Calculated properties

Q: What does LAK on r2SCAN geometries give for an O atom (bonded to 2 In and 2 Ga; to 2 In and 1 Ga without the defect; 3.69 Å from the defect) at an O vacancy holding two H (charge 0; as two H on metals; the missing O was bonded to 1 In and 3 Zn; nearest metals Zn at 1.9 Å, Zn at 2.1 Å, In at 2.1 Å, Zn at 2.8 Å and Zn at 3.3 Å) in amorphous In-Ga-Zn oxide (In:Ga:Zn = 3:1:1) (remark: such values missed their lab check; a learned potential made the glass)?
A: The oxygen-17 quadrupolar coupling C_Q is 2.46 MHz.

Q: What does DD-PBE0 give for oxygen interstitial defect in amorphous In-Ga-Zn oxide of metal composition In:Ga:Zn = 4:1:1 (at a site where it rests at charge 0 as a peroxide ion, with O bonded to Zn at 2.01 Å, In at 2.21 Å, In at 2.65 Å, and O bonded to In at 2.20 Å, In at 2.26 Å, Fermi level at the conduction band minimum, against ½O2) (remark: a learned potential made the glass; not checked against measurements, and a related check on crystals missed; one site in one model; includes a lasting rearrangement of the glass)?
A: The formation energy of the defect in the 0 charge state is 0.20 eV.

Q: What does transition-state theory on rev-vdW-DF2//r2SCAN+rVV10 give for tetrakis(dimethylamido)zirconium adsorbed on a-HfO$_{2}$ (6.7 OH/nm²) (1.19 nm² cell) (remark: not checked against measurements; one patch of a glass that a learned potential made)?
A: The Arrhenius activation energy of molecular desorption at 250 °C is 0.76 eV, the log10 k$_{des}$ (k$_{des}$ in s⁻¹) for desorption of the intact molecule at 150 °C is 10.7 and the log10 k$_{des}$ (k$_{des}$ in s⁻¹) for desorption of the intact molecule at 250 °C is 12.5.

Q: What does optB88-vdW//r2SCAN+rVV10 give for the reaction [C5H7O2]* + MoOF4 → F* + [C5H7O2]MoOF3* at a full inhibitor layer of acetylacetone (enol) (bound by Hacac → C5H7O2* + ½ H2; 3.3 per nm²) on clean (110) facet of Mo (1.54 nm² cell) (remark: not checked against measurements)?
A: The reaction energy from the separated reactants to the adsorbed products is -0.81 eV.

Q: What does r²SCAN give for Mn diffusion along the Σ3 (111)[1-10] symmetric tilt grain boundary in fcc Cu (remark: this method missed its lab check)?
A: The E$_{seg}$ relative to the most stable bulk Cu site (negative = bound) is 0.02 eV.

Task: estimate the PBEsol result for Rh3Pb2Se2 in R-3m (r2SCAN structure).
Answer: average carrier speed at the Fermi level 3.61 ×10⁵ m/s

Task: estimate the r²SCAN result for the 96 O atoms in amorphous InGaZnO4 of low density (5.53 g/cm³) (defect-free, quenched sample 2) (remark: not checked against measurements; a learned potential made the glass).
Answer: average initial-state chemical shift in O 1s binding energy for the 4 atoms coordinated to 2 In and 1 Zn, with respect to the mean over all oxygen atoms -0.27 eV, average initial-state chemical shift in O 1s binding energy for the 6 atoms coordinated to 2 In and 2 Zn, with respect to the mean over all oxygen atoms -0.06 eV, average initial-state chemical shift in O 1s binding energy for the 4 atoms coordinated to 3 In and 1 Zn, with respect to the mean over all oxygen atoms -0.12 eV, average initial-state chemical shift in O 1s binding energy for the 5 atoms coordinated to 1 In and 2 Ga, with respect to the mean over all oxygen atoms 0.24 eV, site-averaged initial-state O 1s core-electron binding energy (CEBE) shift in the 1 In + 2 Ga + 1 Zn coordination environment (6 sites, zero at the mean of all O) 0.17 eV and site-averaged initial-state O 1s core-electron binding energy (CEBE) shift in the 1 In + 1 Ga + 1 Zn coordination environment (13 sites, zero at the mean of all O) -0.10 eV

Task: estimate the PBE0-D3(BJ) result for the gas-phase reaction W(CO)5(PMe3) → W(CO)5 + PMe3 (remark: this method missed its lab check).
Answer: bond dissociation enthalpy at 298 K 228.7 kJ/mol and molar reaction entropy Δ_rS_m at 298 K and 1 bar 160 J/(mol K)